DFT results

Within r²SCAN+rVV10 on r²SCAN geometries, the recoil ejection of Al from the surface of bare Al(110) surface (0 K, 0.90 nm² cell, Al kicked outward along the normal, 11 Al-Al bonds to the surface, 1.28 Å below the topmost atom) (remark: the same calculation in r2SCAN missed its lab check on differences between elements' cohesive energies) is found to have a neutral Al removal energy at frozen geometry of 4.49 eV.
the gas-phase reaction of MoI₄ with H₂ giving the oxidative-addition product MoH₂I₄ was studied in transition-state theory with Eckart tunneling on PW6B95-D3(BJ)//ωB97X-D3(BJ) (remark: the same calculation in ωB97M-V missed its lab check on rates; in ωB97M-V at 300 °C it's limited by the product's own Gibbs energy, so only an upper bound; needs a change of spin, so may be far slower; may be far slower at low pressure; a path in another spin may be far faster; the path was sought to a higher form of the product, so it may be slower), where its log10 of the high-pressure rate constant k∞ (cm³ molecule⁻¹ s⁻¹) on the singlet potential energy surface at T = 100 °C equals -27.6, its log10 of the high-pressure rate constant k∞ (cm³ molecule⁻¹ s⁻¹) on the singlet potential energy surface at T = 200 °C equals -24.3, its log10 of the high-pressure rate constant k∞ (cm³ molecule⁻¹ s⁻¹) on the singlet potential energy surface at T = 300 °C equals -22.1 and its log10 of the high-pressure rate constant k∞ (cm³ molecule⁻¹ s⁻¹) on the singlet potential energy surface at T = 400 °C equals -20.5.
Nickel incorporated on the zinc sublattice (Ni(Zn)) in zinc oxide (ZnO) (M_tot = 3 μ_B at q = +1, M_tot = 2 μ_B at q = 0) was studied in DD-r²SCAN + one-dimensional multiphonon theory with HSE06 coupling (remark: from an extrapolated curve; such values missed their lab check badly, and real capture can be far faster), where its hole-capture cross section of the 0 charge state at 300 K, direct multiphonon process equals 2.5e-15 cm².
Within rev-vdW-DF2, MoO₂Br_ads → MoOBr_ads + O_ads on silicon-terminated Mo₅Si₃(110) (remark: this method missed its lab check; the barrier may be far too high, as the top wasn't joined to the reactant; no saddle, as the path falls straight to the products) is found to have a top of the proposed energy profile, referenced to the adsorbed reactant of 0.44 eV.
Within r2SCAN meta-GGA, an ordered alloy with phosphorus at a site fraction x = 1/8 on the arsenic sublattice of gallium arsenide (GaAs) in F-43m (electrically neutral F-43m cell of Ga₈As₇P, shear loading along [11-2] on (111), fully relaxed apart from the imposed shear) is found to have an ε⊥ (normal to the slip plane) at shear strain γ = 21% of 0.2 %, an ε⊥ (normal to the slip plane) at shear strain γ = 24.5% of 0.0 %, an ε⊥ (normal to the slip plane) at shear strain γ = 28% of -0.1 %, an ε⊥ (normal to the slip plane) at shear strain γ = 31.5% of -0.3 %, an ε⊥ (normal to the slip plane) at shear strain γ = 35% of -0.7 % and an ε⊥ (normal to the slip plane) at shear strain γ = 38.5% of -1.2 %.
Within ωB97M-V//ωB97X-D3(BJ), the prereaction complex for gas-phase formation of Ru(NH₂NH)Cl(CO)₃ and HCl from RuCl₂(CO)₃ and N₂H₄ by protonolysis (singlet spin state) (remark: not checked against measurements) is found to have a 298 K enthalpy referenced to the isolated reactants of -181.5 kJ mol⁻¹.
Scandium incorporated on the hafnium sublattice (Sc(Hf)) in hafnon (hafnium silicate) (charge +1, spin 1, about C1 symmetry, nucleus: O with 1 Si at 1.60 Å, 1 Hf at 2.19 Å and 1 Sc at 2.29 Å, 2.73 Å from the atom with the most spin) was studied in HSE06 hybrid DFT (remark: a lower, rearranged state exists), where its a_iso(¹⁷O) equals -5.38 MHz, its electron–nuclear dipolar coupling constant T for ¹⁷O (A∥ = A_iso + 2T) equals -4.20 MHz, its spin-up minus spin-down electron count in the atom's Voronoi cell equals 0.085 electrons, its site-projected net spin of s character (PAW sphere) equals 0.002 electrons and its integrated p spin density inside the atomic PAW sphere equals 0.077 electrons.
AFE Pbca Hf₀.₅Zr₀.₅O₂ containing substitutional N (3.12% of anion sites) and compensating O vacancies (1.56% of O sites) (epitaxially strained to the (001) plane of the polar phase at 0% biaxial strain, in its own lowest-energy orientation, single Hf₁₆Zr₁₆O₆₁N₂ SQS) was studied in HSE06 on r²SCAN+rVV10 geometries (remark: not checked against measurements), where its offset of the highest occupied level from that of the polar Pca2_1 film, aligned at the anions equals 0.04 eV and its conduction band edge relative to that of the polar Pca21 film, with levels aligned at the anions equals 0.03 eV.